Task: estimate the r2SCAN meta-GGA result for an O atom (bonded to 1 In and 3 Zn; 2.99 Å from the defect) at an O vacancy (charge +2; the missing O was bonded to 2 In and 1 Zn; nearest metals In at 2.4 Å, In at 2.4 Å, Zn at 2.7 Å, Zn at 3.0 Å and Zn at 3.4 Å) in In-Zn-O in the amorphous phase (In:Zn at. ratio 1:3) (remark: such values missed their lab check; a learned potential made the glass).
Answer: electric quadrupole coupling constant C_Q of the O-17 nucleus 2.35 MHz and EFG asymmetry parameter η 0.47

Q: What does PBEsol on HSE06 geometries give for Lu on Hf's site next to interstitial Li in monoclinic HfO2 [P21/c] (charge +1, spin 1/2, about C1 symmetry, nucleus: O with 2 Hf at 2.14 to 2.16 Å and 1 Lu at 2.31 Å, with the most spin)?
A: The isotropic ¹⁷O hyperfine constant A$_{iso}$ is -17.1 MHz, the uniaxial hyperfine constant b of the oxygen-17 nucleus (A∥ = a + 2b) is -66.4 MHz, the ¹⁷O quadrupolar coupling constant C$_{Q}$ is -7.37 MHz and the Voronoi spin population of the atom is 0.449 electrons.

Q: What does PBEsol ΔSCF on r²SCAN+rVV10 geometries give for an O atom (in a molecule with no bond to the surface; bonded to H and C; accepting 2 H bonds from O, donating an H bond to O) of intact adsorbed tBuOH on α-cristobalite SiO2(101) with 4.9 single silanols per nm² (coverage 0.61 per nm²) (remark: its lab check passed, but had no case like this)?
A: The O 1s BE (vs. E$_{vac}$ of the adsorbate-free surface, one-point calibration to experiment) is 538.50 eV and the O 1s chemical shift referenced to the substrate's own O 1s line is 0.56 eV.

Q: What does RPBE//rev-vdW-DF2 give for CH$_{3}$CH$_{2}$I adsorbed on CO-precovered Ir(111) with 7.8 CO per nm² (1.03 nm² cell) (remark: the same calculation in rev-vdW-DF2 missed its lab check on clean surfaces; the layer rearranges into a higher form than its reference, and a lower one may exist)?
A: The adsorption energy, with more negative values meaning stronger binding is 0.60 eV and the coverage-induced change in adsorption energy from the clean surface (positive if weaker) is 0.75 eV.

Task: estimate the HSE06//r²SCAN+rVV10 result for the removal of one surface atom as Ga(g) on initially bare GaAs(110), after adsorbing 13.3 O per nm² (1.35 nm² cell) (remark: not checked against measurements; a rebuilt layer, which a real surface needn't reach; an upper bound).
Answer: E$_{removal}$ (easiest site found, any ligands from the surface) 5.91 eV

Task: estimate the HISS result for O_i near the a-HfO$_{2}$/1L-MoS$_{2}$ interface (0.1 Å into the monolayer MoS2 from interface 1, bonded to 1 S at charge 0, bonded to 1 H + 1 Hf at charge -2, Fermi level at the VBM of monolayer MoS2, against O2 molecules) (remark: one site in one model; the defect moves or rebonds away from this site; not checked against measurements).
Answer: defect formation energy in charge state -2 2.66 eV

Task: estimate the RPBE on r²SCAN geometries result for a vanadium dopant on a Mo site in AlMo$_{3}$ [Pm$\bar{3}$n] (rich limits set by the pure elements or spontaneous vacancies, ignoring other compounds) (remark: not checked against measurements).
Answer: dissolution energy of V from bulk V (Mo-rich) -0.15 eV and dissolution energy of V from bulk V (Al-rich) -0.46 eV

Q: What does HSE06 hybrid DFT give for Sc$_\text{Ga}$-Li$_\text{Ga}$ in hexagonal gallium nitride (net spin 2 μB at charge 0 and 1 μB at charge -1) (remark: the spin is unsure)?
A: The mass-weighted displacement ΔQ between charge states 0 and -1 is 1.72 amu^½ Å and the largest atom displacement on changing charge state, 0/-1 is 0.17 Å.

Task: estimate the ωB97M-V//ωB97X-D3(BJ) result for the gas-phase dissociation CoCp(chd)⁻ → Co(chd)⁻ + Cp (chd: 1,3-cyclohexadiene) (remark: not checked against measurements; the double hybrid and the other functionals disagree; spin-contaminated; a ground state's spin is unsure).
Answer: reaction energy for dissociation at 0 K 3.81 eV

Q: What does RPBE//rev-vdW-DF2 give for Al(CH$_{3}$)$_{3}$I* → Al(CH$_{3}$)$_{3}$* + I* on Al/Cu-terminated θ-CuAl$_{2}$(101) (remark: this method puts whole depositions too far uphill)?
A: The reaction energy with each species adsorbed separately is -0.20 eV.

Task: estimate the r²SCAN ΔSCF on HSE06 geometries result for an added S atom (bonded to 2 Si at 2.11 Å with an angle of 101°; 0.6 Å into the amorphous SiO2 from the Si0.75Ge0.25/SiO2 interface at the channel's lower face) at a Si dangling bond (backed by two Ge and one Si) with added S (charge -1; 0.2 Å into the Si0.75Ge0.25 from the Si0.75Ge0.25/SiO2 interface at the channel's lower face) in a stack of HfO$_{2}$/SiO$_{2}$/strained-Si$_{0.75}$Ge$_{0.25}$(001) stack (Si in-plane lattice parameter) (remark: atoms' shifts narrowly missed their lab check; one small model of the interface; the alloy is an ordered stand-in).
Answer: S 2p3/2 line position on the binding-energy scale (Si$_{0.75}$Ge$_{0.25}$ VBM at zero, calibrated to one measured line) 161.79 eV

Task: estimate the r²SCAN on r²SCAN+rVV10 geometries result for a Si atom (in C6H18N3Si; bonded to H and 3 N, and to N of the surface) of reacted SiH(NMe2)3 (split into C6H18N3Si (on N and Si) and H (on N)) on bare β-Si3N4(0001) (coverage 0.67 per nm²) (remark: the surface is metastable, as it has a lower form; other products may be lower).
Answer: ground-state partial charge on Si from Bader analysis 2.91 e, final-state Bader charge of Si, including the core-hole charge 2.45 e and adsorbate's uptake of Bader electrons in response to core ionisation (overstates the charge transfer) 0.44

Task: estimate the HSE06 hybrid DFT result for Va$_\text{Si}$-Bi$_\text{Si}$ in silicon-I (charge 0, spin 1/2, about Cs symmetry, nucleus: Si with 4 Si at 2.36 Å, 3.84 Å from the atom with the most spin, mean of 2 alike) (remark: the ground state is unsure; may be spin-contaminated).
Answer: Voronoi spin population of the atom 0.033 electrons, s contribution to the site's PAW-sphere spin magnetisation 0.003 electrons, spin-up minus spin-down p occupation in the atom's PAW sphere 0.012 electrons and integrated d spin density inside the atomic PAW sphere 0.001 electrons

Q: What does ωB97M-V//r²SCAN+rVV10 give for the reaction Zr* + 4 F* + H(Me2amd)(g) → Zr vacancy + ZrF3(Me2amd)(g) + HF(g) (Me2amd = N,N'-dimethylacetamidinate) at a top Zr atom (originally bonded to 6 F; already out on the surface, 6.4 Å from its lattice site) on fluorinated monoclinic ZrO2(-111), with 18.0 F per nm² (in a rebuilt form of the surface, 1.33 nm² cell) (remark: r2SCAN+rVV10 missed its lab check on which materials etch; the surface has many rebuilt forms, and lower ones may exist; the surface is metastable, as it has a lower form)?
A: The ΔE$_{rxn}$ per atom removed (overall reaction) is 2.80 eV.

Task: estimate the r²SCAN+rVV10 result for polar o-phase Hf$_{0.5}$Zr$_{0.5}$O$_{2}$ (Pca21, No. 29) with S at an anion-site fraction of 1.56% (stress-free, one quasi-random Hf16Zr16O63S cell, uniform polarization reversal through the tetragonal structure).
Answer: mean anion displacement between the two polarization states, relative to the cations 0.604 Å and average dynamical charge per anion along the switching path -1.95 e

Task: estimate the r²SCAN+rVV10 result for the reaction Si-H + H2 → Si-H + H2 of one molecule with one Si-H bond in SiN:H (Si-rich, amorphous, H content 13 at.%, model Si$_{52}$N$_{56}$H$_{16}$) (lowest found in a search over such bonds) (remark: barely checked against measurements; the glass is a bond-switching model; probably about 0.2 eV too low, to judge by coupled cluster on molecules).
Answer: transition-state energy relative to the gas-phase molecule and pristine glass 1.80 eV

Q: What does harmonic transition-state theory on RPBE//rev-vdW-DF2 give for the reaction CH3OH* → CH3O* + H* on Mo(110) precovered with 1.8 CH2CHCHCH2 per nm² (1.12 nm² cell) (remark: the layer has a lower arrangement that the search missed)?
A: The log10 k$_{fwd}$ (s⁻¹) at 200 °C is 11.6, the log10 k$_{fwd}$ (s⁻¹) at 300 °C is 11.9, the log10 k$_{fwd}$ (s⁻¹) at 400 °C is 12.0 and the log10 of the backward rate constant in site⁻¹ s⁻¹ at 300 °C and unit coverages is -0.9.

Q: What does PBEsol on HSE06 geometries give for Sr$_\text{La}$-Hf$_\text{La}$ in hexagonal lanthanum oxide (charge +1, spin 1/2, about C1 symmetry) (remark: a lower, rearranged state exists)?
A: The total spin population on the Hf atoms is -0.01 electrons, the total spin population on the La atoms is 0.00 electrons, the total spin population on the O atoms is 1.01 electrons and the total spin population on the Sr atoms is 0.00 electrons.

Task: estimate the HSE06 hybrid DFT result for an O atom (bonded to 1 W at 1.81 Å and 1 Zn at 1.98 Å with an angle of 145°; bonded to the added W; 1.4 Å into the amorphous InGaZn4O7 from the interface) at W on Zn's site with added H (charge +5; 1.9 Å into the amorphous InGaZn4O7 from the interface) in a stack of amorphous Al2O3 on amorphous InGaZn4O7 (remark: one small model of the interface; includes a wider rearrangement of the stack; an unsure alignment).
Answer: IAO-derived net atomic charge q(O) in the ground state -0.87 e

Q: What does PW6B95-D3(BJ)//ωB97X-D3(BJ) give for the gas-phase formation of Ru(OH)$_{2}$(CO)$_{3}$ and HCl from Ru(OH)Cl(CO)$_{3}$ and H$_{2}$O by protonolysis (remark: the same calculation in ωB97M-V missed its lab check on transition metals' reaction enthalpies)?
A: The Δ$_{r}$H(298 K) is 88.8 kJ/mol.

Q: What does r²SCAN+rVV10 give for SiH(NMe2)3 adsorbed on 4H-SiC(0001), with one H on each top Si atom (coverage 1.02 per nm², intact) (remark: not checked against measurements)?
A: The E$_{ad}$ (negative values indicate attraction to the surface) is -0.46 eV.

Task: estimate the rev-vdW-DF2//r²SCAN+rVV10 result for the removal of one surface atom as H2O(g) on initially bare α-MoO3(010), after adsorbing 5.4 HBr per nm² (1.29 nm² cell) (remark: not checked against measurements; a rebuilt layer, which a real surface needn't reach; an upper bound; the slab may be too thin).
Answer: E$_{removal}$ (easiest site found, any ligands from the surface) 1.57 eV

Task: estimate the optB86b-vdW on r²SCAN geometries result for the Zr$_\text{Al}$ defect in AuAl$_{2}$ (purple plague) [Fm$\bar{3}$m] (rich limits set by the pure elements or spontaneous vacancies, ignoring other compounds) (remark: not checked against measurements).
Answer: dissolution energy of Zr from bulk Zr (Au-rich) 0.02 eV and dissolution energy of Zr from bulk Zr (Al-rich) 0.68 eV

Q: What does LAK on r²SCAN geometries give for a Ga atom (with a share of the trapped electrons; neighbours O at 1.88, 1.89 and 1.90 Å; nearest metal Ga at 2.51 Å; 2.52 Å from the defect) at interstitial H (charge -1; as a hydroxyl; nearest metals Zn at 2.5 Å, Ga at 2.5 Å, Ga at 2.5 Å, Ga at 2.6 Å and Ga at 2.8 Å) in amorphous Ga-Zn oxide (Ga:Zn = 5:1) (remark: such values missed their lab check; a learned potential made the glass; metals trap two of the electrons; includes a lasting rearrangement of the glass)?
A: The ⁷¹Ga NMR quadrupolar coupling parameter C_Q is -24.0 MHz and the EFG asymmetry parameter η is 0.21.

Q: What does r2SCAN meta-GGA give for an O atom (bonded to 2 Ga and 1 Zn; 3.75 Å from the defect) at an O vacancy holding one H (charge +1; as H on metal; the missing O was bonded to 1 In, 1 Ga and 2 Zn; nearest metals Ga at 1.9 Å, Zn at 2.3 Å, In at 2.5 Å, Zn at 2.6 Å and Ga at 3.2 Å) in amorphous multicomponent oxide with In, Ga and Zn cations in a mole ratio of 3:2:1 (remark: not checked against measurements; a learned potential made the glass; includes a lasting rearrangement of the glass; without the cell's charged background, about 0.2 eV higher per unit of positive charge; with the core hole its sign may differ)?
A: The initial-state O 1s core-level shift (CLS) from the mean O binding energy in the defect-free film is 0.04 eV and the initial-state ΔBE(O 1s) vs. the same atom without the defect is -0.02 eV.

Task: estimate the DD-PBE0 on HSE06 geometries result for the Hg$_\text{Zr}$ defect in monoclinic zirconia (charge -1, spin 1/2, about C1 symmetry, nucleus: Zr with 7 O at 2.01 to 2.33 Å, 4.67 Å from the atom with the most spin) (remark: this charge is never the stable one).
Answer: quadrupolar coupling constant of ⁹¹Zr 21.0 MHz and Voronoi spin population of the atom 0.004 electrons

Task: estimate the HSE06 (relaxed in HSE06) result for interstitial H in amorphous InGaZnO4 of low density (5.53 g/cm³) (Fermi level at the conduction band minimum, against ½H2) (remark: a learned potential made the glass; the activation energy is too high, to judge by measurements).
Answer: standard deviation among samples of the sum E$_{f}$(most stable site) + long-range E$_{m}$, charge +1 0.08 eV

Q: What does r²SCAN+rVV10 give for a shorted capacitor of wurtzite AlN (0001) between Ti-ended TiN(111) electrodes (8 cation planes thick, rock-salt TiN strained to fit the film, abrupt single-domain model, with 1/3 N added for each outermost cation at its top interface, polarized toward the top interface) (remark: not checked against measurements)?
A: The normalized out-of-plane polarization P/P$_{bulk}$ in the middle of the film is 102 %.

Task: estimate the r²SCAN+rVV10 result for the Cl-decorated V_S near the interface between amorphous Al$_{2}$O$_{3}$ and monolayer MoS$_{2}$ (1.5 Å into the monolayer MoS2 from interface 1) (remark: one site in one model; the same calculation in HSE06 missed its lab check).
Answer: trap energy above the valence band of 1L MoS$_{2}$, +1/0 transition 1.35 eV

Task: estimate the r2SCAN meta-GGA result for SiGe (F-43m) with Mn replacing 3.12% of the Ge atoms (7.3×10²⁰ cm⁻³) (ordered alloy, periodic array of neutral dopants, at the undoped r2SCAN lattice, no spin-orbit coupling) (remark: not checked against measurements; its carriers are neither clearly free nor bound; the valence band edge is ill-defined).
Answer: average energy of the spin-minority Mn d-derived level within the conduction band, referenced to the valence-band maximum 1.38 eV, bottom of the minority-spin Mn d level in the conduction band above the valence band edge 0.73 eV, top of the minority-spin Mn d level in the conduction band above the valence band edge 2.24 eV, filling fraction of the minority-spin Mn d level resonant with the conduction band 0.0 % and minority-spin Mn d conduction-band level weight on Mn 48 %

Q: What does r2SCAN meta-GGA give for cubic BN (F-43m) containing 1.3×10²¹ cm⁻³ substitutional C on B sites (1.56% site fraction) (periodic array of neutral dopants, at the undoped r2SCAN lattice, site symmetry 3m, no spin-orbit coupling) (remark: not checked against measurements)?
A: The projection of the CBM state onto C is 4.8 % and the exchange splitting of the conduction band minimum (minority minus majority spin) is -0.143 eV.

Q: What does HSE06 hybrid DFT give for O vacancy near the amorphous ZrO$_{2}$/amorphous SiO$_{2}$ interface (1.4 Å into the amorphous SiO2 from interface 2, at a site bonded to 2 Si + 1 Zr) (remark: one site in one model; a metastable level; this method missed its lab check; includes rebonding)?
A: The ε$_{vert}$(+1→0) − E$_{VBM}$(a-ZrO$_{2}$) is 5.07 eV, the reorganisation energy released in charge state 0 after vertical charge transition from +1 is 1.99 eV, the ε$_{vert}$(0→+1) − E$_{VBM}$(a-ZrO$_{2}$) is 1.16 eV, the reorganisation energy released in charge state +1 after vertical charge transition from 0 is 1.92 eV and the mass-weighted displacement ΔQ between charge states +1 and 0 is 13.9 amu^½ Å.